Calculated properties

TASK run on Rb2NaLaF6 (I4/m) (remark: doubtful) finished: hole mass (harmonic mean over directions) = 6.344 m_e